LaIrO3 (Pnma) by r²SCAN => heat of formation -2.23 eV/atom
lanthanum(III) fluoride (Pnma) by GGA-PBE => total magnetic moment per atom 0.00 μ_B/atom
BeCr6GeO12 (R3c) by r²SCAN+U => maximum local moment m_max 2.35 Bohr magnetons, μ_0M_s 0.00 T, energy change from FM to the most stable non-FM ordering -59 meV per magnetic atom
elemental tin (C2/m) by r²SCAN => heat of formation 0.05 eV/atom; vs expt.: Sn (grey, Fd-3m): formation enthalpy = -2.1 kJ/mol (relative to white Sn)
dirhodium trioxide (P3m1) by r²SCAN => ρ_calc 7.10 g/cm3, energy relative to competing phases 203 meV per atom, E_coh 4.57 eV/atom; vs expt.: Rh2O3 (phase not stated): density = 8.2 g/cm³ (hexagonal)
sodium hexabromorhenate(IV) (R-3) by r²SCAN+rVV10 => maximum local moment m_max 1.99 Bohr magnetons, μ_0M_s 0.00 T, energy change from FM to the most stable non-FM ordering -9 meV per magnetic atom
trizinc diborate (C2) by r²SCAN+U => total magnetic moment per atom 0.00 μ_B/atom
Li2LuYO4 (Pmc21) by HSE => heat of formation -3.04 eV/atom
AgCuO2 (R3) by r²SCAN => total magnetic moment per atom 0.00 μ_B/atom
LiSr2IrO6 (I4/m) by r²SCAN => heat of formation -2.02 eV/atom
LaI2 (I4/mmm) by r²SCAN+rVV10 => G 17.8 GPa, Young's modulus 43.4 GPa
K4Ag5O10 (P2/m) by r²SCAN (remark: the magnetic order is undecided) => maximum local moment m_max 0.10 Bohr magnetons, μ_0M_s 0.04 T, absolute value of the spin polarization at EF 93 %, energy change from FM to the most stable non-FM ordering 2.9 meV per magnetic atom
CsAlTeS (Cc) by HSEsol => heat of formation -1.21 eV/atom
cubic perovskite AgNiF3 (Pm-3m) by r²SCAN+U => theoretical band gap Eg 2.44 eV
molybdenum dinitride (P63/mmc) by r²SCAN => ρ_calc 7.27 g/cm3, E_coh 5.48 eV/atom
BeHBO3 (P1) by r²SCAN0 => mean atomic volume 6.8 Å³/atom
dicalcium diborate (P-1) by r²SCAN => bulk modulus B0 91 GPa
Ruddlesden-Popper Sr2HfO4 by HSE => theoretical band gap Eg 5.27 eV
SiNH (Pca21) by r²SCAN => heat of formation -0.74 eV/atom
CuRhO(AsO4) (C2/c) by r²SCAN => maximum altermagnetic spin splitting 0.25 eV, avg. altermagnetic splitting ΔE_avg 0.039 eV, altermagnetic (AM) stabilisation energy ΔE = min(E_non-AM) − min(EAM) 1.4 meV per magnetic atom
CsCrON (Imma) by GGA-PBE => theoretical band gap Eg 0.00 eV
KTaO3 (Pm-3m), temperature: 1200 by PET-MAD corrected by r²SCAN, by classical dynamics at 300 K => linear expansion coefficient α at 300 K from MD with a DFT-corrected force field 8.2 10⁻⁶/K
K3NbSe4 (I-43m) by r²SCAN+rVV10 => total magnetic moment per atom 0.00 μ_B/atom
Hg2ScBr5 (C2/m) by r²SCAN+D4 => mean atomic volume 30.8 Å³/atom